Simulation summary

Task: estimate the PBEsol at r²SCAN's lattice result for a vacancy of P next to interstitial H in zinc-blende InP (space group F-43m) (charge 0, C2v symmetry) (remark: the cell may be too small; may depend on the cell's size and k-points).
Answer: average distance between the defect H atom and 2 neighboring In atoms 2.009 angstrom